{"compound": "BiYSe2", "space_group": "R-3m", "method": "r2SCAN+rVV10", "calculated band gap [eV]": 0.0}
{"compound": "SrN2H4", "space_group": "P2_1/c", "method": "r2SCAN+rVV10", "ΔEf [eV atom⁻¹]": -0.7, "experiment": "SrN2H4 (I41/amd): formation enthalpy = -83.2 kcal/mol (298 K)"}
{"compound": "Ga3Li3Ge", "space_group": "P-4m2", "method": "G0W0 from r2SCAN", "G0W0 quasiparticle lifetime of electrons 2 eV above the Fermi level [fs]": 12.5, "λ_IMFP of electrons at an energy of 2 eV (G0W0) [nm]": 9.3, "λ_IMFP of electrons at an energy of 5 eV (G0W0) [nm]": 2.5, "hot-hole lifetime at 2 eV (G0W0) [fs]": 19.0, "hole λ_inel (2 eV, G₀W₀) [nm]": 13.6}
{"compound": "TaTiB2(1 1 4)", "space_group": "I4_1md", "method": "DFT-r2SCAN", "surface energy σ [J/m2]": 3.4}
{"compound": "TaMgN2(10-11)", "space_group": "P6_3/mmc", "method": "DFT-r2SCAN", "E_vac − EF [eV]": 3.2}
{"compound": "PtMn3O6", "space_group": "Cmmm", "method": "r2SCAN+U", "ΔEf [eV atom⁻¹]": -1.7}
{"compound": "Ti2MnO6", "space_group": "P4_2/mnm", "method": "PBEsol+U", "static dielectric constant": 69}
{"compound": "Ni3Ag4O8", "space_group": "C2/m", "method": "r2SCAN+U", "total magnetic moment per atom [μB/atom]": 0.0}
{"compound": "ZrBaTe3", "space_group": "Pnma", "method": "r2SCAN+rVV10", "G [GPa]": 24, "Young's modulus E [GPa]": 61}
{"compound": "Mo3Te2Se4(0 0 1)", "space_group": "Cm", "method": "r2SCAN+rVV10", "surface energy σ [J/m2]": 0.2}
{"compound": "phenakite (Be2SiO4)", "system": "temperature: 300", "method": "DFT-r2SCAN", "lattice contribution to the c-axis thermal conductivity at 300 K from Boltzmann transport theory at the r2SCAN level [W/m·K]": 80.83, "r2SCAN-calculated κph/CLTE at T = 300 K [MW/m]": 19.69}
{"compound": "Zn5Ga12O2N14", "space_group": "Imm2", "method": "DFT-r2SCAN", "bulk modulus B0 [GPa]": 105}
{"compound": "AlBe2CuO4", "space_group": "P-3m1", "method": "PBEsol, at 300 K with vibrations", "PBEsol volume at 300 K including vibrational effects [Å³ per atom]": 8.42}
{"compound": "TaTiO4", "space_group": "Pc", "method": "r2SCAN+U", "bulk modulus B0 [GPa]": 214}
{"compound": "NbSI3", "space_group": "C2", "method": "r2SCAN+D4", "ΔEf [eV atom⁻¹]": -0.7}
{"compound": "Ag2LaCaO4", "space_group": "P4/mmm", "method": "DFT-r2SCAN", "ΔR between polarizations at 633 nm [points]": 10, "red-green coordinate a* minus yellow-blue coordinate b*": 23}